{"formula": "Sr2ThS4", "sg": "Cmmm", "xc": "r²SCAN", "static dielectric constant ε_0": 9.9}